Calculations on a neutral vacancy on the vanadium sublattice (v$_\text{V}$) in a sheet of VCdI$_{4}$ (36 atoms per supercell) with HSE06 yield a calculated gap between the highest occupied and lowest unoccupied levels of 1.344 eV, a net magnetic moment of the simulation cell (spin only) of 13 μ_B and a largest single-site spin moment (m$_{max}$) of 2.679 μ_B. Calculations on a neutral vacancy on the selenium sublattice (VSe) (site 4 of 4) in Mg$_{2}$Pb$_{5}$Se$_{7}$ (space group P$\bar{1}$, #2) (28 atoms per supercell) with HISS+SOC yield a calculated gap between the highest occupied and lowest unoccupied levels of 0.250 eV. Calculations on a neutral vacancy on the palladium sublattice (VPd) in Ti$_{4}$PdS$_{8}$ (space group F$\bar{4}$3m, #216) (52 atoms per supercell) with optB86b-vdW yield a calculated gap between the highest occupied and lowest unoccupied levels of 0.000 eV. Calculations on a neutral Bi vacancy (8-fold site) in Bi3O4Br (space group P4/mmm) (32-atom cell) with HSE06 yield a calculated gap between the highest occupied and lowest unoccupied levels of 0.000 eV. With HSE06, we obtain for a neutral native gallium interstitial (Ga$_\text{i}$) in InGa$_{3}$Al$_{3}$Sb$_{7}$ (space group Imm2, #44) (28 atoms per supercell) a calculated gap between the highest occupied and lowest unoccupied levels of 0.000 eV. Calculations on ruthenium incorporated on the indium sublattice (Ru$_\text{In}$) in wolframite-type indium vanadate (space group P2/c, #13) (sublattice concentration 1/8) with HSE06 yield a calculated gap between the highest occupied and lowest unoccupied levels of 1.931 eV, a net magnetic moment of the simulation cell (spin only) of 1 μ_B and a largest single-site spin moment (m$_{max}$) of 0.726 μ_B. Calculations on erbium incorporated on the hafnium sublattice (ErHf) in CdI2-type hafnium disulfide (sublattice concentration 1/9) with HSE06+D3(BJ) yield a calculated gap between the highest occupied and lowest unoccupied levels of 0.000 eV. Calculations on Cr substituting for Ag in AgNCO (space group Cmcm) (12.5% Cr) with HSE06+D3(BJ) yield a calculated gap between the highest occupied and lowest unoccupied levels of 0.179 eV, a net magnetic moment of the simulation cell (spin only) of 5 μ_B and a largest single-site spin moment (m$_{max}$) of 3.750 μ_B. With r2SCAN+rVV10, we obtain for phosphorus incorporated on the sulfur sublattice (PS) (next to 1 Co and 3 Cr) in Cr$_{4}$CoGaS$_{8}$ (space group F$\bar{4}$3m, #216) (sublattice concentration 1/32) a calculated gap between the highest occupied and lowest unoccupied levels of 0.000 eV. Calculations on Hg2ZnSTe2 (space group P3m1) with TPSSh yield a calculated gap between the highest occupied and lowest unoccupied levels of 0.141 eV. Calculations on a neutral vacancy on the copper sublattice (VCu) in LaCu$_{4}$In (space group F$\bar{4}$3m, #216) (24 atoms per supercell) with PBEsol yield a calculated gap between the highest occupied and lowest unoccupied levels of 0.000 eV. With r2SCAN, we obtain for the neutral hydrogen interstitial (H$_\text{i}$) in PbSn$_{4}$Se$_{5}$ (space group C2/m, #12) (30 atoms per supercell) a calculated gap between the highest occupied and lowest unoccupied levels of 0.000 eV. Calculations on V substituting for Zn in stannite Cu2ZnSiTe4 (space group I-42m) (1 in 5) with PBEsol yield a calculated gap between the highest occupied and lowest unoccupied levels of 0.000 eV. Calculations on a neutral vacancy on the iron sublattice (VFe) (site 1 of 2) in tavorite-type LiFeSO$_{4}$F (32 atoms per supercell) with HISS yield a calculated gap between the highest occupied and lowest unoccupied levels of 1.789 eV, a net magnetic moment of the simulation cell (spin only) of 6 μ_B and a largest single-site spin moment (m$_{max}$) of 4.211 μ_B. With DSH, we obtain for the neutral fluorine interstitial (F$_\text{i}$) in Mg$_{5}$VO$_{6}$ (space group C2/m, #12) (36 atoms per supercell) a calculated gap between the highest occupied and lowest unoccupied levels of 2.972 eV, a net magnetic moment of the simulation cell (spin only) of 8 μ_B and a largest single-site spin moment (m$_{max}$) of 2.440 μ_B. Calculations on titanium incorporated on the germanium sublattice (TiGe) in stannite copper zinc germanium selenide (space group I$\bar{4}$2m, #121) (sublattice concentration 1/4) with PBEsol yield a calculated gap between the highest occupied and lowest unoccupied levels of 0.107 eV. With WC, we obtain for In7GaAs8 (space group I-4m2) a calculated gap between the highest occupied and lowest unoccupied levels of 0.021 eV. Calculations on a neutral vacancy on the zinc sublattice (VZn) (site 4 of 4) in ordered ZnS$_{0.75}$Te$_{0.25}$ (space group R3m, #160) (32 atoms per supercell) with PBEsol yield a calculated gap between the highest occupied and lowest unoccupied levels of 0.000 eV. With HSE12s, we obtain for stannite Cu2CdSnSe4 (space group I-42m) a calculated gap between the highest occupied and lowest unoccupied levels of 0.820 eV. With RS-DDH, we obtain for bismuth incorporated on the antimony sublattice (Bi$_\text{Sb}$) in Sb$_{2}$VO$_{5}$ (space group P$\bar{1}$, #2) (sublattice concentration 1/8) a calculated gap between the highest occupied and lowest unoccupied levels of 3.150 eV, a net magnetic moment of the simulation cell (spin only) of 0.000 μ_B and a largest single-site spin moment (m$_{max}$) of 0.998 μ_B. With HSE06, we obtain for gold incorporated on the silicon sublattice (AuSi) in tribarium silicate (space group I4/mcm, #140) (sublattice concentration 1/4) a calculated gap between the highest occupied and lowest unoccupied levels of 0.575 eV, a net magnetic moment of the simulation cell (spin only) of 1 μ_B and a largest single-site spin moment (m$_{max}$) of 0.191 μ_B. Calculations on silicon incorporated on the arsenic sublattice (SiAs) (site 1 of 3) in Al$_{5}$NAs$_{3}$Sb (space group Cm, #8) (sublattice concentration 1/18) with r2SCAN yield a calculated gap between the highest occupied and lowest unoccupied levels of 0.000 eV. Calculations on a neutral vacancy on the fluorine sublattice (VF) in CrAlF$_{6}$ (space group P$\bar{3}$1c, #163) (48 atoms per supercell) with DD-r2SCANH yield a calculated gap between the highest occupied and lowest unoccupied levels of 5.517 eV, a net magnetic moment of the simulation cell (spin only) of 19 μ_B and a largest single-site spin moment (m$_{max}$) of 3.307 μ_B. With HISS, we obtain for fluorine incorporated on the oxygen sublattice (FO) (site 3 of 3) in KFeTi$_{2}$O$_{6}$ (space group C2/c, #15) (sublattice concentration 1/24) (remark: not the ground state) a calculated gap between the highest occupied and lowest unoccupied levels of 2.346 eV, a net magnetic moment of the simulation cell (spin only) of 19 μ_B and a largest single-site spin moment (m$_{max}$) of 4.030 μ_B. Calculations on a neutral tellurium-on-bismuth antisite (TeBi) (site 1 of 3) in Ge$_{2}$Bi$_{3}$SbTe$_{8}$ (space group P1, #1) (28 atoms per supercell) with HSE06 yield a calculated gap between the highest occupied and lowest unoccupied levels of 0.000 eV. Calculations on ordered Ta$_{0.5}$Nb$_{0.5}$P (space group C2, #5) with r2SCAN+SOC yield a calculated gap between the highest occupied and lowest unoccupied levels of 0.000 eV. With HSE06, we obtain for a neutral native antimony interstitial (Sb$_\text{i}$) in CsKSb$_{3}$ (space group Fmmm, #69) (30 atoms per supercell) a calculated gap between the highest occupied and lowest unoccupied levels of 0.000 eV. Calculations on a neutral Ge-on-Si antisite (site 1 of 3) in Sn7Ge6Si3 (space group Pm) (32-atom cell) with HSE06 yield a calculated gap between the highest occupied and lowest unoccupied levels of 0.099 eV. With LDA, we obtain for Ru substituting for Nb (site 1 of 2) in BiNbO4 (space group P-1) (1 in 4) a calculated gap between the highest occupied and lowest unoccupied levels of 0.060 eV. With PBEsol, we obtain for the neutral hydrogen interstitial (H$_\text{i}$) in KTlCl$_{2}$ (space group R$\bar{3}$m, #166) (28 atoms per supercell) a calculated gap between the highest occupied and lowest unoccupied levels of 1.227 eV. With PBEsol, we obtain for lead incorporated on the aluminum sublattice (PbAl) (site 1 of 2) in In$_{2}$GaAl$_{3}$Sb$_{6}$ (space group P1, #1) (sublattice concentration 1/9) a calculated gap between the highest occupied and lowest unoccupied levels of 0.000 eV. Calculations on cadmium incorporated on the molybdenum sublattice (CdMo) in hexagonal molybdenum disilicide (sublattice concentration 1/9) with PBEsol yield a calculated gap between the highest occupied and lowest unoccupied levels of 0.000 eV.